DFT results

Task: estimate the DFT-LDA result for Ru₂Ga₂Ge (space group P3̄m1, #164).
Answer: formation energy -0.2 eV per atom

Q: What does SCAN+rVV10 give for LiCo2GaO4 (space group I-42m) (remark: doubtful: it includes the strain energy of another functional's geometry)?
A: The formation energy is -1.7 eV per atom.